Computed values

Compound; System; Functional; Remark; ²⁷Al isotropic hyperfine coupling constant [MHz]; b(²⁷Al) = (A_∥ − A_iso)/2 [MHz]
theta-aluminum(III) oxide; aluminum–oxygen divacancy (V_Al–V_O), charge +1, spin 1, on the Al site with 4 O at a mean 1.77 Å and the O site with 3 Al at a mean 1.83 Å, about C1 symmetry, nucleus: Al with 6 O at 1.85 to 1.99 Å, 1.89 Å from the atom with the most spin, mean of 2 alike; DD-PBE0 on HSE06 geometries; the isotropic part lacks core polarization; -12.2; 0.59